Within r²SCAN+U, LaNiO$_{2}$ (P4/mmm) is found to have a heat of formation of -2.44 eV/atom. NiInCl3 (Pnma) was studied in r²SCAN+U+rVV10, where its heat of formation equals -0.99 eV/atom. Within DFT-r2SCAN, Ce$_{3}$Si$_{4}$ (Immm) is found to have a heat of formation of -0.74 eV/atom. Within DFT-PBE, ErRuSn (Pnma) is found to have a heat of formation of -0.51 eV/atom. Within DFT-r2SCAN, SrHI (P4/nmm) is found to have a heat of formation of -1.37 eV/atom. Within DFT-r2SCAN, H$_{4}$TiV$_{2}$ (I4/mmm) is found to have a heat of formation of -0.34 eV/atom. Within r²SCAN+D4, NH3S4Cl2 (P-1) is found to have a heat of formation of -0.22 eV/atom. LiBO2 (P21) was studied in r²SCAN+rVV10, where its heat of formation equals -2.57 eV/atom. As measured, LiBO2 (P21/c) has a formation enthalpy of -1019.2 kJ/mol (298.15 K). SrBrCl (Pnma) was studied in DFT-PBE, where its heat of formation equals -2.34 eV/atom. Within DFT-r2SCAN, LaMnGeO (P4/nmm) is found to have a heat of formation of -1.82 eV/atom. Within DFT-r2SCAN, Ba3Yb2O5Te (P4/mmm) is found to have a heat of formation of -3.00 eV/atom. BaHg (Pm-3m) was studied in DFT-r2SCAN, where its heat of formation equals -0.59 eV/atom. MnTeO4 (I-4) was studied in r²SCAN+U, where its heat of formation equals -1.26 eV/atom. MgCuSi (P4/nmm) was studied in DFT-r2SCAN, where its heat of formation equals -0.16 eV/atom. Within DFT-r2SCAN, CoNbTe$_{2}$ (Cmce) is found to have a heat of formation of -0.37 eV/atom. Er2NiSb2 (R3m) was studied in DFT-r2SCAN, where its heat of formation equals -1.12 eV/atom. Within DFT-HSE06, AuClCsF (C2/m) is found to have a heat of formation of -1.50 eV/atom. Within r²SCAN+rVV10, GeMgP$_{2}$ (P4$_{1}$2$_{1}$2) is found to have a heat of formation of -0.31 eV/atom. Within DFT-r2SCAN, BiF$_{7}$Mg (C2/c) is found to have a heat of formation of -2.56 eV/atom. Mn3CSb (R-3m) was studied in DFT-r2SCAN, where its heat of formation equals -0.09 eV/atom. Within DFT-PBE, CsF$_{4}$Mo (Pmna) is found to have a heat of formation of -2.46 eV/atom. Ba$_{2}$CrNiO$_{6}$ (Fm-3m) was studied in r²SCAN+U, where its heat of formation equals -2.19 eV/atom. Cs2TeAt4I2 (I4/mmm) was studied in r²SCAN+rVV10, where its heat of formation equals -0.85 eV/atom. Al$_{3}$N$_{5}$TiZn (R3m) was studied in DFT-HSE06, where its heat of formation equals -1.27 eV/atom.